DFT results

A free-standing 1.24 nm thick (111) film of TiSi$_{2}$ (titanium silicide) (Fddd, #70) (axes labelled so that a is shortest and c longest, 20-layer slab, both surfaces Si-terminated, cut plane 0.28 Å above the next Si layer, 4.4 O atoms/nm² in an ordered overlayer on the upper surface, T = 300 K, transport along [1$\bar{1}$0]) was studied in RPBE on rescaled r2SCAN geometries (remark: not checked against measurements; partly reconstructed from the ideal cut), where its ballistic conductance per width (Fermi level shifted by -0.2 eV) equals 7.39 G₀/nm, its ballistic conductance per width (Fermi level shifted by -0.1 eV) equals 6.70 G₀/nm, its ballistic conductance per width (Fermi level shifted by +0.1 eV) equals 5.90 G₀/nm and its ballistic conductance per width (Fermi level shifted by +0.2 eV) equals 5.05 G₀/nm.
Within r2SCAN+rVV10, a free-standing (-111) film of 5 cation layers cut from monoclinic (P21/c) Hf0.5Zr0.5O2 (Hf and Zr in alternate planes, with 5 H2O taken up on each face per 44 Å² cell) (remark: not checked against measurements; some molecules are loosely bound and turn easily; sensitive to the arrangement of H) is found to have a magnitude of the difference between its faces' vacuum levels of 0.19 eV and a change in ionisation energy from the bare film (from the bulk band edge, mean of both faces) of -1.46 eV.
Within transition-state theory on r2SCAN+rVV10, a single Mn adatom at a B step (with a triangular microfacet) of Mg(0001) (remark: this method missed its lab check on barriers; only a scale, as the barrier is under 3 kT) is found to have a rate per path of hopping on the terrace (25 °C) of 4.9e+11 s⁻¹, a rate per path of hopping on the terrace (100 °C) of 5.7e+11 s⁻¹, a rate per path of hopping on the terrace (250 °C) of 6.8e+11 s⁻¹ and a rate per path of hopping on the terrace (400 °C) of 7.4e+11 s⁻¹.
Within HSE06 hybrid DFT, near-interface V_N, SiO$_{2}$ on the polar faces of GaN (1.3 Å deep in GaN, interface 1, Ga-face (0001) GaN/SiO$_{2}$) (remark: one site in one model; a metastable level; the defect moves or rebonds away from this site; includes a wider rearrangement of the stack; a lower state of another sort isn't counted; its rebonding leaves an atom further out short of a bond; this method missed its lab check) is found to have a transition level above valence band of GaN (+3/+2) of 2.05 eV.
Al(CH3CH(CH2)CH3)3 adsorbed on Al/Sc-terminated Al3Sc(111) precovered with 2.5 (Cp) per nm² (supercell area of 2.03 nm²) was studied in rev-vdW-DF2 (remark: this method missed its lab check on clean surfaces), where its adsorption energy (negative if bound) equals -1.13 eV.
Within r2SCAN+rVV10//rev-vdW-DF2, CH$_{3}$OH* → CH$_{2}$OH* + H* on Ru(0001) precovered with 11.8 F/nm² (supercell area of 1.02 nm²) (remark: not checked against measurements; the layer rearranges into a higher form than its reference, and a lower one may exist) is found to have a reaction energy (each species adsorbed separately) of 1.47 eV.
(0001)-oriented wurtzite Al$_{0.67}$Sc$_{0.33}$N between short-circuited titanium-terminated TiN(111) electrodes (8 cation planes thick, ordered alloy with zigzag chains of the rarer cation, rock-salt TiN strained to fit the film, single domain, with Ga in place of all the outermost cations at its top interface) was studied in PBEsol on r2SCAN+rVV10 geometries (remark: not checked against measurements; the electrode is strained by up to 5.6%; an interface reacted; carriers spilled into the film in r2SCAN+rVV10, so barriers and fields reflect a pinned band edge, not the interface; such voltages were far off in lab checks, mostly with the wrong sign), where its built-in voltage (top electron barrier minus bottom, at zero displacement field) equals -1.04 V.
Within harmonic transition-state theory on rev-vdW-DF2, the reaction CH3CCCCH2* → CH3CC* + CH2C* on Al/Rh-terminated RhAl(110) precovered with 4.9 AlCl per nm² (1.01 nm² cell) (remark: this method missed its lab check on clean surfaces' barriers; an adsorbed state may be short-lived) is found to have a log10 of the forward rate constant in s⁻¹ (200 °C) of 1.5, a log10 of the forward rate constant in s⁻¹ (300 °C) of 3.8 and a log10 of the forward rate constant in s⁻¹ (400 °C) of 5.4.